First-principles data

We ran r2SCAN-L on Ti₂Ni₄ZnAl (#164) (at the lattice parameters of Hf₂Ni₄ZnAl) and found that its calculated band gap Eg is 0.00 eV. We ran MN12-SX on As₂SSe₂ (#12) (at 0.5 gigapascals) and found that its calculated band gap Eg is 1.30 eV. Experiment gives As2SSe2 (amorphous) at ambient pressure an optical gap of 1.62 eV (298 K, glass; edge at 15% transmission, 0.178 cm thick (absorption about 8 cm-1), optical transmission). When Hf₂N₂Se (#164) is calculated with HSE06, the calculated band gap Eg is 1.41 eV. We ran HSE06 on ordered Cs₀.₅Rb₀.₅VN₂ (#216) (ε_biax = -1.2% in the (001) plane) and found that its calculated band gap Eg is 1.28 eV. When Sc₂SeTe₂ (#166) (ε_biax = +2.4% in the (0001) plane) is calculated with HSE06, the calculated band gap Eg is 1.00 eV. We ran HSE06 on Nb₄W₂CoAl (#166) and found that its calculated band gap Eg is 0.00 eV. When Hf₉Cd₃CN₂ (#164) (at the lattice parameters of Ti₉Cd₃CN₂) is calculated with HSEsol, the calculated band gap Eg is 0.00 eV. When ordered Mg₀.₅Cd₀.₅Pd₂Ga (#123) is calculated with r2SCAN, the calculated band gap Eg is 0.00 eV. When ordered PbS₀.₂₅Se₀.₅Te₀.₂₅ (#22) is calculated with PBEsol, the calculated band gap Eg is 0.00 eV. When ZrNBr (#166) is calculated with DSH, the calculated band gap Eg is 2.97 eV. When SrCaPb (#62) (shear strain of +2.4% between the [010] and [001] directions) is calculated with PBEsol, the calculated band gap Eg is 0.24 eV. When Rb4BeAsP (Cm) is calculated with r2SCAN, the calculated band gap Eg is 1.21 eV. When B₂PSb (#122) is calculated with HSE06, the calculated band gap Eg is 1.55 eV. We ran v2-sregTM on IrTa₂Ge₂ (#12) and found that its calculated band gap Eg is 0.00 eV. When C15 NbCo₂ (#227) (under uniaxial strain of -1.2% in the [111] direction) is calculated with HSE06, the calculated band gap Eg is 0.00 eV. In experiments on unstrained NbCo2 (MgCu2 type, Fd-3m), the band gap is 0 eV (a metal, no gap). We ran HSE06 on Zr4AsSe5 (C2/m) (+2.4% biaxial strain in the (001) plane, other dimensions held) and found that its calculated band gap Eg is 0.00 eV. When C₂₂H₈NiO₆S₁₂ (#14) (at 1.5 gigapascals) is calculated with HSE06+D3(BJ), the calculated band gap Eg is 0.84 eV. We ran LAK on ordered Hf₀.₂₅Zr₀.₇₅Si₀.₅Ge₀.₅ (#6) and found that its calculated band gap Eg is 0.00 eV. When ordered Hf₂.₅Ti₁.₅Ta₃ (#6) is calculated with HSE06, the calculated band gap Eg is 0.00 eV. We ran r2SCAN+D3(BJ) on C7BrF4N (Pna21) (at 4 GPa) and found that its calculated band gap Eg is 3.08 eV. When C₂H₆Te₂ (#19) is calculated with HSE06+D3(BJ), the calculated band gap Eg is 3.00 eV. We ran HSE06 on cubic PbVO₃ and found that its calculated band gap Eg is 0.00 eV. When C₁₀H₄F₃NO₂S (#14) is calculated with r2SCAN+D3(BJ), the calculated band gap Eg is 3.04 eV. When Zn3Se2Te (P3m1) is calculated with OFR2, the calculated band gap Eg is 0.80 eV. When C8H6Te2 (P21/c) (at 1.5 GPa) is calculated with OFR2, the calculated band gap Eg is 1.85 eV. We ran HSE06 on HgTlN₃O₆ (#146) and found that its calculated band gap Eg is 2.68 eV. We ran PBEsol on VMn2Si (P4/mmm) (-1.5% biaxial strain in the (001) plane) and found that its calculated band gap Eg is 0.00 eV. We ran HSE06 on CdZn₂STe₂ (#21) (+2% (001) biaxial strain, out-of-plane dimension fixed) and found that its calculated band gap Eg is 0.59 eV. We ran rVV10 on C₅H₈F₄N₂O (#15) (at 1 gigapascals) and found that its calculated band gap Eg is 3.59 eV. We ran B3LYP on Ga4BP5 (I-4m2) and found that its calculated band gap Eg is 1.99 eV. When NbRhNi₂ (#123) is calculated with r2SCAN+rVV10, the calculated band gap Eg is 0.00 eV. We ran HSE06 on DyLi₂Pb (#225) (at the lattice parameters of DyPd₂Pb) and found that its calculated band gap Eg is 0.00 eV.